Ru-site Fe (Fe_Ru) in monoclinic Co1 Ru2 Sc3 (C2/m, no. 12) (1 in 8) was studied in optPBE-vdW (remark: doubtful: it includes the strain energy of another functional's geometry), where its ΔE_sub equals 1.1 eV.
Within PBEsol+DMFT, B20 manganese monogermanide is found to have a highest long-lived on-site d-electron moment in the paramagnetic (PM) phase of 1.265 Bohr magnetons, a max. instantaneous d moment of 2.288 Bohr magnetons and a mass enhancement m*/m of 2.725.
The (110) surface of LaPt (Fm-3m) (4.2 Å film) was studied in r²SCAN+SOC, where its work function Φ equals 3.2 eV.
C11b Cr₂Al (I4/mmm, no. 139) was studied in r2SCAN, where its DOS within ~0.4 eV of EF equals 0.710 states/eV per atom.
P-site As (As_P) in triclinic Fe1 O5 P1 Zn1 (P-1, no. 2) (1 in 4) was studied in HSE06 (remark: doubtful), where its theoretical maximum gap around the Fermi energy equals 3.414 eV.
Within SCAN+rVV10, Ba3Be3AsP2H3 (R3) is found to have a cell volume per atom of 18 Å3/atom.
Within HSE12s, La2CuIn7 (P4mm) is found to have a DOS within ~0.4 eV of EF of 0.323 states/eV per atom.
S-site As (As_S) (site 2 of 5) in monoclinic Hf4 S5 Se2 Te1 (Cm, no. 8) (1 in 20) was studied in r²SCAN+D3(BJ), where its lattice constant a equals 25.37 Å, its lattice constant b equals 3.682 Å, its cell parameter along the c axis equals 6.404 Å, its average of the 3 shortest interatomic distances from the doping site equals 2.595 Å and its atomic volume change ΔΩ/Ω0 equals 0.134 %.
Se-site Sb (Sb_Se) in a sheet of Mo1 S3 Se1 W1 (1 in 6) was studied in HSE06 (remark: doubtful: the cell isn't fully relaxed), where its work function Φ equals 5.5 eV.
orthorhombic Co3 Cu1 Nb2 (Ama2, no. 40) was studied in PBEsol, where its lowest zone-centre optic mode frequency (negative when imaginary) equals 52.72 cm-1.
Within PBEsol, the (100) surface of tetragonal Pd1 Zn3 (I4/mmm, no. 139) (9.2 Å film) is found to have a theoretical band-gap energy of 0.0 eV.
Within HSE06+D3(BJ), a two-dimensional crystal of monoclinic Pt3 Se5 Te5 V2 (Cm, no. 8) (1 layer) (remark: doubtful: this k-mesh is coarse for a metal) is found to have a work function Φ of 4.7 eV.
Within LDA, Cu-site W (W_Cu) in AuCu I (1 in 16) (remark: doubtful: it includes the strain energy of another functional's geometry) is found to have a ΔE_sub of 2.0 eV.
Pb substituting for Na (site 1 of 2) in KNa2LaCl6 (R3) (1 in 6) was studied in BLYP (remark: doubtful: it includes the strain energy of another functional's geometry), where its ΔE_sub equals 3.4 eV.
Within vdW-DF-cx, neutral Y on the Sc site (Y_Sc) in tetragonal Ge2 N1 Sc2 Y2 (I4/mmm, no. 139) (35-atom cell) is found to have a DOS within ~0.4 eV of EF of 0.622 states/eV per atom.
Within MACE-MPA-0 (machine-learned potential), a neutral C monovacancy (V_C) (next to 3 Hf, 2 Nb and 1 Ti) in monoclinic C4 Hf2 Nb1 Ti1 (P2/m, no. 10) (32-atom cell, from the pure elements) is found to have a defect formation energy of 1.0 eV.
A neutral F monovacancy (V_F) in rhombohedral F6 Ga1 Tl1 (R-3, no. 148) (32-atom cell) was studied in r2SCAN, where its net magnetic moment of the simulation cell (spin only) equals 1 Bohr magnetons and its highest spin moment of any atom equals 0.274 Bohr magnetons.
A neutral Sr monovacancy (V_Sr) in tetragonal Mg6 Sn2 Sr1 (P4/mmm, no. 123) (36-atom cell, from the pure elements) was studied in optB88-vdW (remark: doubtful: it includes the strain energy of another functional's geometry), where its defect formation energy equals 2.6 eV.
monoclinic Ir2 K2 Se1 Te3 (Cm, no. 8) was studied in HSE06 (remark: doubtful: it includes the strain energy of another functional's geometry), where its mixing energy relative to KIrTe₂ and KIrSe₂ in the R-3m structure equals 16.53 meV atom⁻¹.
A neutral Nb monovacancy (V_Nb) (4-fold site) in tetragonal Nb5 S2 (I4/mmm, no. 139) (35-atom cell, Nb-rich) was studied in r2SCAN, where its defect formation energy equals 1.4 eV.
Within mTASK, the (010) surface of monoclinic Ag1 Ga1 Te3 Zn1 (Cm, no. 8) (10.8 Å film) is found to have an EA of 3.1 eV.
A neutral interstitial Xe atom (Xeᵢ) in cubic Fe4 Si4 Y3 (I-43m, no. 217) (33-atom cell, from the pure elements) was studied in PET-OMat-S (machine-learned potential), where its defect formation energy equals 8.0 eV.
Within HSE06, Mg-site Al (Al_Mg) in tetragonal Bi2 Cs2 Mg1 Sr1 (P-4m2, no. 115) (1 in 4) is found to have a theoretical maximum gap around the Fermi energy of 0.709 eV and a theoretical gap between the highest occupied and lowest unoccupied levels of 0.000 eV.
A neutral Mg monovacancy (V_Mg) in monoclinic Ca1 Ge2 Mg1 Rh2 (C2/m, no. 12) (24-atom cell) was studied in r²SCAN-L, where its DOS within ~0.4 eV of EF equals 0.475 states/eV per atom.
Co2Pd3 (R-3m) was studied in MEAM (force field), where its C44 equals 59.75 GPa, its Hill-averaged Poisson ratio equals 0.358, its polycrystalline longitudinal elastic wave velocity vl equals 5.313 km s⁻¹, its polycrystalline transverse sound velocity equals 2.499 km s⁻¹ and its Debye temperature ΘD from the average sound velocity equals 352.7 K.
L12 triiron aluminide was studied in r2SCAN, where its cell volume per atom equals 12 Å3/atom.
O substituting for N (site 7 of 7) in Hf4Ti3N7 (R3m) (14.3% O) was studied in r²SCAN+SOC, where its DOS within ~0.4 eV of EF equals 0.377 states/eV per atom.
Within optB88-vdW, orthorhombic Pd1 Ta2 (Fmmm, no. 69) is found to have a DOS within ~0.2 eV of EF of 0.757 states/eV per atom and a mean Fermi speed of 4.595 10⁵ m/s.
RbAu3Se2 (P-3m1) was studied in HSE06, where its B0 equals 9 GPa.
The (110) surface of SrScAgSSe2 (Cmcm) (7.7 Å film) was studied in PBEsol, where its surface energy per unit area equals 0.6 J m-2.
C-site Cl (Cl_C) in orthorhombic aluminium tetraoxycarbide (Cmc2₁, no. 36) (1 in 4) was studied in r²SCANh, where its theoretical gap between the highest occupied and lowest unoccupied levels equals 1.607 eV, its net magnetic moment of the simulation cell (spin only) equals 1 Bohr magnetons and its highest spin moment of any atom equals 0.116 Bohr magnetons.
A neutral Mn monovacancy (V_Mn) in tetragonal Mg1 Mn2 Te4 (I4₁/amd, no. 141) (28-atom cell) was studied in r2SCAN, where its DOS within ~0.4 eV of EF equals 0.456 states/eV per atom, its spin polarization near EF equals 76.53 %, its net magnetic moment of the simulation cell (spin only) equals 25 Bohr magnetons and its highest spin moment of any atom equals 4.299 Bohr magnetons.